Within HSE, HfTeH2 in R3m is found to have a computed lowest direct band-gap energy E_dir of 1.336 eV and a hole effective mass mh* harmonically averaged over directions of 0.256 mₑ.

Within vdW-DF-C09, TiTaAl6 in P4/mmm (remark: doubtful: it includes the strain energy of another functional's geometry) is found to have a ΔEf of -0.4 eV per atom.